[PBE] ordered W0.25Mo0.75 in P4/mmm, +1.5% isotropic strain within the (001) plane: density of states within about 0.2 eV of the Fermi level = 0.564 states/eV per atom, mean Fermi velocity = 4.812 10⁵ m/s
[RPBE] TiWSi4 in F222, +1.6% biaxial strain in the (001) plane: density of states within about 0.2 eV of the Fermi level = 0.320 states/eV per atom, energy relative to the unstrained cell = 5.893 meV/atom, mean in-plane stress, positive in tension = 4.237 GPa
[r2SCAN] Ti4CN3 in Pm-3m: density of states within about 0.2 eV of the Fermi level = 0.368 states/eV per atom
[PBEsol] Sn4Au2NiPd in P-3m1: density of states within about 0.2 eV of the Fermi level = 0.413 states/eV per atom
[PBE] ordered NiSe0.5Te0.5 in P-3m1 (remark: doubtful): density of states within about 0.2 eV of the Fermi level = 0.599 states/eV per atom
[PBE+D3(BJ)] VSe2 in P-3m1, with the lattice vectors of SnSe2: density of states within about 0.2 eV of the Fermi level = 1.171 states/eV per atom, spin polarisation near the Fermi level = 83.11 %, largest spin moment on one atom = 1.411 μB
[LDA] ordered Hf1.5Zr0.5N in Amm2, under uniaxial strain of +2.4% in the [001] direction, other dimensions fixed: density of states within about 0.2 eV of the Fermi level = 0.450 states/eV per atom
[PBEsol] CoIr2Ru2 in R3m, uniaxial [0001] strain of +1.5%: density of states within about 0.2 eV of the Fermi level = 1.119 states/eV per atom, spin polarisation near the Fermi level = -9.66 %, largest spin moment on one atom = 1.385 μB, energy relative to the unstrained cell = 5.180 meV/atom, uniaxial stress, positive in tension = 8.495 GPa
[WC] FeNiB2 in Pmc21 (remark: doubtful): density of states within about 0.2 eV of the Fermi level = 0.214 states/eV per atom
[PBE] Zr3O in P6_322, uniaxial [11-20] strain of -0.5%: density of states within about 0.2 eV of the Fermi level = 0.708 states/eV per atom, energy relative to the unstrained cell = 0.185 meV/atom, uniaxial stress, positive in tension = -0.631 GPa
[PBE] HgMnNi2 in Fm-3m, with the lattice vectors of Ni2MnIn: density of states within about 0.2 eV of the Fermi level = 0.666 states/eV per atom, mean Fermi velocity = 4.293 10⁵ m/s, spin polarisation near the Fermi level = -38.09 %, largest spin moment on one atom = 3.608 μB
[PBEsol] NiPtZr2 in Amm2: density of states within about 0.2 eV of the Fermi level = 0.614 states/eV per atom, mean Fermi velocity = 3.452 10⁵ m/s
[WC] Sr2HfNbO6 in P4/mmm, at 9 GPa: density of states within about 0.2 eV of the Fermi level = 0.204 states/eV per atom
[revPBE] Au2Ni3Sn2 in C2/m, +1.5% uniaxial strain along [001], other dimensions held: density of states within about 0.2 eV of the Fermi level = 0.683 states/eV per atom
[PBEsol] MoNbAs4 in Cm, uniaxial [010] strain of +1.2%: density of states within about 0.2 eV of the Fermi level = 0.485 states/eV per atom, energy relative to the unstrained cell = 1.357 meV/atom, uniaxial stress, positive in tension = 1.873 GPa
[PBE] WReTe4 in P-6m2: density of states within about 0.2 eV of the Fermi level = 0.596 states/eV per atom
[PBEsol] V3Co in Pm-3n, +1.6% biaxial strain in the (001) plane, other dimensions held (remark: doubtful): density of states within about 0.2 eV of the Fermi level = 0.791 states/eV per atom, energy relative to the unstrained cell = 10.32 meV/atom
[WC] NiZrSi4 in R-3m, with the lattice vectors of TiNiSi4: density of states within about 0.2 eV of the Fermi level = 0.255 states/eV per atom
[PW91] SnNi2Ru in Fm-3m: density of states within about 0.2 eV of the Fermi level = 1.195 states/eV per atom, mean Fermi velocity = 1.592 10⁵ m/s
[r2SCAN] NiCoTe2 in P-3m1, at 20 GPa: density of states within about 0.2 eV of the Fermi level = 0.559 states/eV per atom, mean Fermi velocity = 4.083 10⁵ m/s
[rVV10] CdPbTe2 in P4/mmm (remark: doubtful): density of states within about 0.2 eV of the Fermi level = 0.268 states/eV per atom
[PBEsol] VS2, two-dimensional structure, +0.75% uniaxial strain along the shortest lattice vector: density of states within about 0.2 eV of the Fermi level = 0.544 states/eV per atom, spin polarisation near the Fermi level = -12.99 %, largest spin moment on one atom = 0.695 μB, energy relative to the unstrained cell = 0.346 meV/atom, uniaxial stress, positive in tension = 0.697 N/m
[SCAN] Zr2Mo3N5 in R-3m: density of states within about 0.2 eV of the Fermi level = 0.497 states/eV per atom
[revPBE] Ni2Ge in P6_3/mmc, at 10 GPa (remark: doubtful: the average over energy may be far from the value at the Fermi level itself, and can even change the other way): density of states within about 0.2 eV of the Fermi level = 0.623 states/eV per atom
[PBE] Ni2PtCoCu4 in P4mm: density of states within about 0.2 eV of the Fermi level = 1.056 states/eV per atom, spin polarisation near the Fermi level = -59.03 %, largest spin moment on one atom = 1.677 μB
[r2SCAN] WTiSi2 in Pmc21, +0.75% uniaxial strain along [010]: density of states within about 0.2 eV of the Fermi level = 0.660 states/eV per atom, energy relative to the unstrained cell = 0.820 meV/atom, uniaxial stress, positive in tension = 2.674 GPa
[PBE] W3Ti2 in Fmmm, -2.25% biaxial strain parallel to (010), zero out-of-plane strain: density of states within about 0.2 eV of the Fermi level = 1.089 states/eV per atom, energy relative to the unstrained cell = 26.67 meV/atom, mean in-plane stress, positive in tension = -11.89 GPa
[WC] γ-Ni: density of states within about 0.2 eV of the Fermi level = 1.613 states/eV per atom, mean Fermi velocity = 2.905 10⁵ m/s, spin polarisation near the Fermi level = -78.53 %, largest spin moment on one atom = 0.644 μB; vs measured: ordered moment = 0.6 μB (fcc, for Ni, 0 K, neutron diffraction)
[PBEsol] NbTi4N5 in Immm: density of states within about 0.2 eV of the Fermi level = 0.427 states/eV per atom
[PBEsol] Mo2WTa2 in Fmmm: density of states within about 0.2 eV of the Fermi level = 0.550 states/eV per atom
[LDA] PtTiS2Se2 in P-3m1, +3% biaxial strain parallel to (0001), zero out-of-plane strain (remark: doubtful): density of states within about 0.2 eV of the Fermi level = 0.290 states/eV per atom
[AM05] Ru2TaTi in P4/mmm: density of states within about 0.2 eV of the Fermi level = 0.769 states/eV per atom, mean Fermi velocity = 3.486 10⁵ m/s